Calculated properties

A (010)-oriented surface of Ta2O5 [Pmmn] (slab thickness = 19.5 Å) was studied in HSE06@PBE, where its calculated E_g equals 2.79 eV. When bulk Ta2O5 (phase not stated) is measured, the band gap is 4.2 eV (300 K).
Within SevenNet-0+D3(BJ) (machine-learned potential), a (010)-oriented surface of ScAl5N6 [C2/m] (slab thickness = 8.8 Å) is found to have a surface energy of 3.94 J/m2.